Simulation summary

Within BEEF-vdW, C6Al2Cl10N2S4 (space group P-1) (at 1 gigapascals) (remark: doubtful) is found to have a me* of 1.96 mₑ.
Within rMGGAC, C7H8N4Se (space group P2_1) (remark: doubtful) is found to have a me* of 5.79 mₑ.
Within r²SCAN+D3(BJ)-ATM, Na3AsS4 (space group I-43m) is found to have a me* of 0.58 mₑ.
CsCaBi (space group P4/nmm) (at 3 gigapascals) was studied in SG4, where its me* equals 0.17 mₑ.